Simulation summary

Task: estimate the HSE06 result for the (010) surface of MgCdSSe (Pm) (18.7 Å film).
Answer: calculated band gap 2.83 eV

Task: estimate the HISS result for Sc₅RhPd₄(101) (P4/mmm) (12.8 Å thin film).
Answer: calculated band gap 0.00 eV

Task: estimate the HSE06+D3(BJ) result for Ga4S3Te3 (Cm).
Answer: calculated band gap 0.00 eV

Task: estimate the HSE06 result for SrCaO₂(110) (P4/mmm) (7.4 Å thin film).
Answer: calculated band gap 3.57 eV